Simulation summary

crystal & space group & system & theory & ⟨ε$_⊥$⟩ [%] \\
\hline
AlGaAs$_2$ & #156 & under uniaxial strain of +1.2% in the [0001] direction & GGA-PBEsol & -0.224 \\
rutile-type ruthenium dioxide & - & under uniaxial strain of +0.5% in the [001] direction & GGA-PBEsol & -0.184 \\
ZnMgO$_2$ & #160 & under uniaxial strain of +1.5% in the [11$\bar{2}$0] direction & GGA-PBEsol & -0.551 \\
magnesium germanium nitride (MgGeN$_2$) & #166 & under uniaxial strain of +1.6% in the [0001] direction & GGA-PBEsol & -0.135 \\
ZnBeS$_2$ & #156 & under uniaxial strain of +3% in the [0001] direction & GGA-PBEsol & -0.629 \\
LaCu2 & P6/mmm & +1.6% uniaxial strain along [0001] & GGA-PBEsol & -0.423 \\
calcite (calcium carbonate) & - & under uniaxial strain of +1.5% in the [0001] direction & GGA-PBEsol & -0.398 \\
Al$_2$PSb & #115 & under uniaxial strain of -0.75% in the [001] direction & GGA-PBEsol & 0.251 \\
Zn$_2$STe & #160 & under uniaxial strain of -1% in the [0001] direction & GGA-PBEsol & 0.283 \\
AlBaGeH & #156 & under uniaxial strain of -0.8% in the [0001] direction & GGA-PBEsol & 0.141 \\
CdAs2O6 & P-31m & +2.25% uniaxial strain along [0001] & GGA-PBEsol & -0.345 \\
GaInN$_2$ & #160 & under uniaxial strain of -1.5% in the [0001] direction & GGA-PBEsol & 0.387 \\
MgZn2O3 & P3m1 & +0.5% uniaxial strain along [0001] & GGA-PBEsol & -0.142 \\
SnSiO4 & I-4 & -3.6% uniaxial strain along [001] & r²SCAN & 1.344 \\
AlInScN$_3$ & #156 & under uniaxial strain of +1% in the [0001] direction & GGA-PBEsol & -0.178 \\
AlGaP$_2$ & #156 & under uniaxial strain of -1% in the [0001] direction & GGA-PBEsol & 0.197 \\
D022 titanium trialuminide & #139 & under uniaxial strain of -0.8% in the [001] direction & GGA-PBEsol & 0.131 \\
AlBNP & #156 & under uniaxial strain of -0.5% in the [1$\bar{1}$00] direction & GGA-PBEsol & 0.083 \\
Be & P63/mmc & +2.4% uniaxial strain along [0001] & GGA-PBEsol & -0.017 \\
ω-titanium & - & under uniaxial strain of +0.5% in the [1$\bar{1}$00] direction & GGA-PBEsol & -0.130 \\
AlBP$_2$ & #160 & under uniaxial strain of +1.6% in the [0001] direction & GGA-PBEsol & -0.322 \\
hexagonal titanium diboride & - & under uniaxial strain of +1.2% in the [1$\bar{1}$00] direction & GGA-PBEsol & -0.163 \\
2H-silicon carbide & - & under uniaxial strain of +2.4% in the [0001] direction & GGA-PBEsol & -0.193 \\
Li2ZrN2 & P-3m1 & +2% uniaxial strain along [11-20] & GGA-PBEsol & -0.388 \\